Simulation summary

When a surface O atom (bonded to Zn, and to Hf of the adsorbate; 0.6 Å above the adsorbate-free surface's top heavy atom) beside the adsorbed product of the step O-H* + HfCl4 → O-HfCl3* + HCl on hydroxylated wurtzite ZnO(0001) surface with 5.6 OH per nm² in bridge sites (adsorbed at a surface density of 0.92 × 10¹⁴ per cm²) is calculated with r²SCAN+rVV10 (remark: the slab has an unscreened polarization field; the product may have lower forms), the length of the O–Zn bond is 1.89 Å and the O–Hf(ads) bond length is 1.85 Å.